DFT results

Cd2MgSSe2 (P-3m1)
functional: hybrid DFT (HSE06)
computed electronic band gap: 1.29 eV

AlGa4NP4 (R3m), -4.5% biaxial strain in the (0001) plane
functional: HISS
computed electronic band gap: 1.06 eV

Sn2Cr (P6222), +1.5% biaxial strain parallel to (0001)
functional: hybrid DFT (HSE06)
computed electronic band gap: 0.00 eV

Al4GaPSb4 (R3m)
functional: sX-LDA
computed electronic band gap: 0.37 eV